| Compound | Space group | System | Functional | Height above the unrelaxed step edge [Å] | Offset from the unrelaxed step edge towards the lower terrace [Å] | Shortest P-Cu distance [Å] |
|---|---|---|---|---|---|---|
| copper | Fm-3m, No. 225 | adsorbed atomic P on the (111) surface, unreconstructed, B step (close-packed, triangular microfacet), vicinal (332), terrace width 11.7 Å, 1 P per 7.6 Å of step, P in a step fcc hollow bonded to 1 terrace and 2 step-edge Cu | DFT-PBEsol | 1.47 | -0.77 | 2.18 |